Simulation summary

At the MACE-MPA-0 (machine-learned potential) level, a neutral As interstitial in Ga2AlAs3 [P3m1] (24-atom cell, from the pure elements) shows a formation enthalpy of 2.84 eV.

At the AM05 level, a neutral H interstitial in MgO [Fm-3m] (32-atom cell, O-rich) (remark: doubtful: it includes the strain energy of another functional's geometry) shows a formation enthalpy of 3.84 eV.

According to PBE, the neutral point defect V_Ga (site 3 of 5) in triclinic Ga5In2As7 [P1, No. 1] (28-atom cell, μ_i = μ_i(pure element)) (remark: doubtful) has a formation enthalpy of 3.24 eV.

According to revPBE+D3(BJ), the neutral point defect Li_i in monoclinic strontium sulfite [P21/m, No. 11] (30-atom cell, μ_i = μ_i(pure element)) (remark: doubtful: it includes the strain energy of another functional's geometry) has a formation enthalpy of 1.48 eV.

According to r2SCAN, the neutral point defect V_B in orthorhombic boron nitride [Fmm2, No. 42] (24-atom cell, B-rich growth conditions) (remark: doubtful: it includes the strain energy of another functional's geometry) has a formation enthalpy of 10.26 eV.

According to optB86b-vdW, the neutral point defect V_Ru in CsCl-type RuZr (32-atom cell, Zr-rich growth conditions) (remark: doubtful: it includes the strain energy of another functional's geometry) has a formation enthalpy of 0.81 eV.

According to r2SCAN, the neutral point defect Vac_V in rhombohedral MnV3Ta2 [R-3m, No. 166] (24-atom cell, μ_i = μ_i(pure element)) (remark: doubtful: it includes the strain energy of another functional's geometry) has a formation enthalpy of 3.72 eV.

According to PBEsol, the neutral point defect V_Sc in rhombohedral ordered Sc0.5Al0.5N [R-3m, No. 166] (28-atom cell, μ_i = μ_i(pure element)) has a formation enthalpy of 8.76 eV.

According to PET-OMat-S (machine-learned potential), the neutral point defect W_i in hexagonal MoW2NbS8 [P-6m2, No. 187] (36-atom cell, μ_i = μ_i(pure element)) (remark: doubtful: it includes the strain energy of another functional's geometry) has a formation enthalpy of 2.86 eV.

According to LDA, the neutral point defect V_Sb (3-fold site) in a sheet of antimony selenide (30-atom cell, Se-rich growth conditions) (remark: doubtful: it includes the strain energy of another functional's geometry) has a formation enthalpy of 2.04 eV.

According to PBE, the neutral point defect V_Cr in tetragonal magnesium chromite [I41/amd, No. 141] (28-atom cell, μ_i = μ_i(pure element)) (remark: doubtful: it includes the strain energy of another functional's geometry) has a formation enthalpy of 5.10 eV.

At the LDA level, the neutral point defect Sr_Ba in cubic ZrSrBaGeO6 [F-43m, No. 216] (40-atom cell, μ_i = μ_i(pure element)) (remark: doubtful: it includes the strain energy of another functional's geometry) shows a formation enthalpy of 0.03 eV.

According to PBEsol, a neutral Sn vacancy in BaPbSn2O6 [Amm2] (30-atom cell, from the pure elements) has a formation enthalpy of 7.13 eV.

According to PET-OMat-S+D3(BJ) (machine-learned potential), a neutral Te vacancy (site 4 of 4) in Bi3Te2Se [P3m1] (36-atom cell, from the pure elements) has a formation enthalpy of 1.88 eV.

At the PBE level, the neutral point defect Cu_i in monoclinic AlIn4ScN6 [Cm, No. 8] (36-atom cell, μ_i = μ_i(pure element)) shows a formation enthalpy of 2.92 eV.

At the PBE level, the neutral point defect Ta_V in orthorhombic VTaTi2Si4 [Pmm2, No. 25] (32-atom cell, μ_i = μ_i(pure element)) shows a formation enthalpy of 0.05 eV.

According to vdW-DF, the neutral point defect Hg_Te in trigonal ordered HgSe0.5Te0.5 [P3m1, No. 156] (36-atom cell, μ_i = μ_i(pure element)) (remark: doubtful: it includes the strain energy of another functional's geometry) has a formation enthalpy of 2.07 eV.

At the PET-OMat-S (machine-learned potential) level, the neutral point defect Ge_Rh in orthorhombic rhodium germanide (32-atom cell, Ge-rich growth conditions) shows a formation enthalpy of 0.86 eV.

According to optB88-vdW, the neutral point defect V_Y in cubic yttrium hexaboride [Pm-3m, No. 221] (28-atom cell, Y-rich growth conditions) (remark: doubtful: it includes the strain energy of another functional's geometry) has a formation enthalpy of 3.37 eV.

According to r2SCAN, the neutral point defect V_Ge (next to 3 Ge and 1 Si) in orthorhombic ordered Si0.5Ge0.5 [Ama2, No. 40] (32-atom cell, Ge-rich growth conditions) (remark: doubtful) has a formation enthalpy of 3.00 eV.

According to MACE-MPA-0 (machine-learned potential), the neutral point defect V_Zr (site 4 of 4) in monoclinic ordered Hf0.125Zr0.875N [C2/m, No. 12] (32-atom cell, μ_i = μ_i(pure element)) has a formation enthalpy of 2.69 eV.

According to MACE-MPA-0 (machine-learned potential), a neutral O vacancy (site 3 of 4) in CdZn5O6 [R3] (24-atom cell, from the pure elements) has a formation enthalpy of 4.42 eV.

According to PBEsol, the neutral point defect S_P in tetragonal PbYPS [P4/mmm, No. 123] (32-atom cell, μ_i = μ_i(pure element)) has a formation enthalpy of -1.09 eV.

According to r²SCAN+D3(BJ), the neutral point defect V_Se (site 2 of 3) in trigonal ordered GaTe0.25Se0.75 [P3m1, No. 156] (32-atom cell, μ_i = μ_i(pure element)) (remark: doubtful) has a formation enthalpy of 3.50 eV.

According to PET-OMAD-S (machine-learned potential), the neutral point defect Li_i in triclinic ordered Sn0.125Si0.375Ge0.5 [P1, No. 1] (32-atom cell, μ_i = μ_i(pure element)) has a formation enthalpy of -0.18 eV.

According to PBEsol, the neutral point defect V_S in cubic cobalt antimony sulfide [P213, No. 198] (24-atom cell, μ_i = μ_i(pure element)) has a formation enthalpy of 3.24 eV.

According to MACE-MPA-0 (machine-learned potential), the neutral point defect V_Al in trigonal AlGa2P2As [P3m1, No. 156] (24-atom cell, μ_i = μ_i(pure element)) has a formation enthalpy of 3.16 eV.

At the SevenNet-0 (machine-learned potential) level, the neutral point defect Mg_i in orthorhombic magnesium silicon nitride [Pna21, No. 33] (32-atom cell, μ_i = μ_i(pure element)) shows a formation enthalpy of 4.92 eV.

According to PBEsol, a neutral Al vacancy (site 2 of 2) in GaAl2 [C2/c] (36-atom cell, Ga-rich) has a formation enthalpy of 0.41 eV.

According to SevenNet-l3i5 (machine-learned potential), the neutral point defect V_O (site 2 of 4) in orthorhombic ZnMg5O6 [Cmmm, No. 65] (24-atom cell, μ_i = μ_i(pure element)) has a formation enthalpy of 7.07 eV.

At the PBE level, a neutral Ta vacancy in TaNb2N3 [P-6m2] (24-atom cell, from the pure elements) shows a formation enthalpy of 3.61 eV.

According to PBE, the neutral point defect V_Rh (next to 4 Hf, 1 In, 3 Li and 6 Rh) in rhombohedral InRh4Hf2Li [R-3m, No. 166] (32-atom cell, μ_i = μ_i(pure element)) (remark: doubtful: it includes the strain energy of another functional's geometry) has a formation enthalpy of 2.34 eV.